According to RPBE on rescaled r²SCAN geometries, an unsupported (100) film with a thickness of 1.42 nm, made of cubic Mo3Al [No. 223] (11-layer slab, Al/Mo-terminated on both sides) (remark: this method missed its lab check on elements' work functions) has a work function of 4.48 eV.
At the r²SCAN+rVV10 level, initially clean Rh(100) after adsorption of 10.5 F atoms per nm² (periodic surface cell, 1.15 nm² in area) (remark: its electronic state is in doubt; this method missed its lab check on level shifts) shows a work function of 7.23 eV and a work function shift with respect to the unmodified surface of 2.03 eV.
According to rev-vdW-DF2, an adlayer of dmap on Al-terminated Ni2Al3(10-11) (1.21 nm² cell, dmap: 1-dimethylamino-2-propoxide) has a work function at a coverage of 4.1 per nm² of 2.89 eV, a mean atoms-in-molecules (Bader) net charge per adsorbate at 4.1 per square nanometre of -0.94 e, a work function at a coverage of 5.0 per nm² of 2.79 eV and a mean atoms-in-molecules (Bader) net charge per adsorbate at 5.0 per square nanometre of -0.94 e.
At the PBEsol on rescaled r²SCAN geometries level, a free-standing [100] NW (diameter 0.64 nm) of orthorhombic Ni2Si [No. 62] (15-atom Ni10Si5 repeat unit) (remark: this method missed its lab check on elements' work functions; partly reconstructed from the ideal cut) shows a work function of 4.76 eV.
At the RPBE on rescaled r²SCAN geometries level, a free-standing 3.16 nm thick (010) film of HfSi2 [Cmcm] (21 atomic layers, both faces Si-terminated and cut 2.10 Å above the next Hf layer) (remark: this method missed its lab check on elements' work functions) shows a work function of 5.14 eV.
At the r²SCAN level, an unsupported (10-10) film with a thickness of 1.91 nm, made of hexagonal Re [No. 194] (16-atomic-layer slab, Re-terminated on both sides with an unrelaxed first interlayer spacing of 0.80 Å) (remark: this method missed its lab check on elements' work functions) shows a work function of 4.71 eV.
According to r²SCAN, an unsupported (0001) film with a thickness of 0.65 nm, made of hexagonal Os [No. 194] (slab of 3 atomic layers, ordered F adlayer (7.7 atoms/nm²) on the top surface) (remark: this method missed its lab check on elements' work functions) has a WF (avg. of top and bottom faces) of 6.25 eV.
According to r²SCAN+rVV10, the (010) surface of NiSi (indexed in Pnma with b as the shortest axis), initially clean, following adsorption of 10.6 oxygen atoms per nm² (periodic surface cell, 1.13 nm² in area) (remark: a rebuilt layer, which a real surface needn't reach; the starting surface has a lower form) has a work function of 5.95 eV and a work function shift with respect to the unmodified surface of 1.17 eV.